Computed values

| Formula | Space group | Case | Functional | Remark | Result |
|---|---|---|---|---|---|
| Ag1 As2 Ga3 Te2 | P-4m2 | - | PET-OMat-S (machine-learned potential) | - | lowest q = 0 optical phonon frequency ν_opt (minus sign if imaginary) 30.27 cm⁻¹ |
| B1 hafnium(III) nitride | - | [110]–[001] shear strain: +1.8% | DFT (PBEsol) | - | lowest q = 0 optical phonon frequency ν_opt (minus sign if imaginary) 500.4 cm⁻¹; λe-ph 0.713; electron MFP at 300 K 6.055 nm |
| Fe1 Ge3 La1 | I4mm | -2.25% (001) biaxial strain, out-of-plane dimension fixed | SevenNet-0 (machine-learned potential) | - | lowest q = 0 optical phonon frequency ν_opt (minus sign if imaginary) 89.29 cm⁻¹ |
| VTiCN | R3m | at 7.5 GPa | vdW-DF2 | - | lowest q = 0 optical phonon frequency ν_opt (minus sign if imaginary) 172.3 cm⁻¹ |
| cadmium selenogallate (CdGa2Se4) | P-42m | lattice parameters set to ZnGa2Se4 values | r2SCAN meta-GGA | - | lowest q = 0 optical phonon frequency ν_opt (minus sign if imaginary) 57.93 cm⁻¹ |
| Ag1 Al4 Au1 Ca6 | I4/mmm | - | PET-OMat-S (machine-learned potential) | - | lowest q = 0 optical phonon frequency ν_opt (minus sign if imaginary) -40.95 cm⁻¹ |
| WC-type zirconium monosulfide | P-6m2 | +2% (10-10) biaxial strain, out-of-plane dimension fixed | HISS | - | lowest q = 0 optical phonon frequency ν_opt (minus sign if imaginary) 296.5 cm⁻¹ |
| K4ZnSb2 | R-3m | - | DFT (PBEsol) | - | lowest q = 0 optical phonon frequency ν_opt (minus sign if imaginary) 24.93 cm⁻¹ |
| Ag2 Cd1 Se4 Si1 | I-42m | +1% strain along [001], no Poisson relaxation | DFT (PBEsol) | - | lowest q = 0 optical phonon frequency ν_opt (minus sign if imaginary) 28.93 cm⁻¹ |
| Y6AlGaN2 | Fm-3m | - | DFT (PBEsol) | - | lowest q = 0 optical phonon frequency ν_opt (minus sign if imaginary) 46.47 cm⁻¹ |
| CaSiTeO6 | P312 | - | PET-MAD-S 1.6 (machine-learned potential) | - | lowest q = 0 optical phonon frequency ν_opt (minus sign if imaginary) 195.9 cm⁻¹; mean κ_lat (T = 300 K) 13.83 W m⁻¹ K⁻¹; lattice thermal conductivity perpendicular to the c axis at 300 K 17.49 W m⁻¹ K⁻¹; κL along the c axis at 300 K 6.504 W m⁻¹ K⁻¹; average lattice thermal conductivity of the isotopically pure crystal at 300 K 14.14 W m⁻¹ K⁻¹ |
| ZnNbF6 | P312 | at 10 GPa | DFT (PBEsol) | - | lowest q = 0 optical phonon frequency ν_opt (minus sign if imaginary) 108.2 cm⁻¹ |
| In5 Sb3 Sn1 Te1 | P1 | ε_[010] = -2.4%, uniaxial | DFT (PBEsol) | - | lowest q = 0 optical phonon frequency ν_opt (minus sign if imaginary) 42.79 cm⁻¹ |
| Ga5PAs4 | I-4 | - | r2SCAN meta-GGA | - | lowest q = 0 optical phonon frequency ν_opt (minus sign if imaginary) 96.93 cm⁻¹ |
| Br5 Na2 Tl3 | C2/m | - | MACE-MPA-0 (machine-learned potential) | - | lowest q = 0 optical phonon frequency ν_opt (minus sign if imaginary) 26.32 cm⁻¹ |
| ordered K2S0.5Se0.5 | P4/mmm | - | PET-OMat-S (machine-learned potential) | - | lowest q = 0 optical phonon frequency ν_opt (minus sign if imaginary) 75.23 cm⁻¹; mean κ_lat (T = 300 K) 1.794 W m⁻¹ K⁻¹; lattice thermal conductivity perpendicular to the c axis at 300 K 1.929 W m⁻¹ K⁻¹; κL along the c axis at 300 K 1.522 W m⁻¹ K⁻¹; average lattice thermal conductivity of the isotopically pure crystal at 300 K 1.805 W m⁻¹ K⁻¹ |
| Al1 Hf1 Ir1 Mg1 | F-43m | lattice parameters set to MgHfIrGa values | r2SCAN meta-GGA | - | lowest q = 0 optical phonon frequency ν_opt (minus sign if imaginary) 115.5 cm⁻¹ |
| Co1 Ge1 Mn2 | F-43m | [110]–[001] shear strain: +4.5% | r2SCAN meta-GGA | doubtful: the run may have ended in a false, metastable or unconverged electronic or spin state | lowest q = 0 optical phonon frequency ν_opt (minus sign if imaginary) 131.3 cm⁻¹ |
| C1 Hf4 N1 | I-4m2 | - | DFT (PBEsol) | - | lowest q = 0 optical phonon frequency ν_opt (minus sign if imaginary) 120.4 cm⁻¹; ρph(300 K) in the ab plane 25.59 uOhm cm; ρph(300 K) along c 23.79 uOhm cm; λe-ph 0.325; electron MFP at 300 K 6.766 nm |
| Ag1 Au3 Zn4 | R-3m | at a pressure of 5 GPa | DFT (PBEsol) | - | lowest q = 0 optical phonon frequency ν_opt (minus sign if imaginary) 50.54 cm⁻¹ |
| ordered Cu3Te1.5Se0.5 | R3 | - | MACE-MPA-0 (machine-learned potential) | - | lowest q = 0 optical phonon frequency ν_opt (minus sign if imaginary) 54.24 cm⁻¹ |
| magnesium metasilicate post-perovskite | - | [010]–[100] shear strain: +2.25% | r2SCAN meta-GGA | - | lowest q = 0 optical phonon frequency ν_opt (minus sign if imaginary) 204.3 cm⁻¹ |
| Ir1 Mo1 Nb1 Ti1 | F-43m | - | SevenNet-0 (machine-learned potential) | - | lowest q = 0 optical phonon frequency ν_opt (minus sign if imaginary) 115.9 cm⁻¹ |
| Pt1 S2 Se1 Sn1 | C2/m | - | rVV10 | - | lowest q = 0 optical phonon frequency ν_opt (minus sign if imaginary) 26.08 cm⁻¹ |